{"compound": "SrMg7O8", "space_group": "P3m1", "method": "DFT-r2SCAN", "density [g/cc]": 3.114, "mean nearest-neighbour (NN) spacing [Å]": 1.991, "unit cell dimension a [Å]": 6.751, "cell parameter along the c axis [Å]": 5.213, "avg. NN distance at the Sr site (4 neighbors) [Å]": 2.311}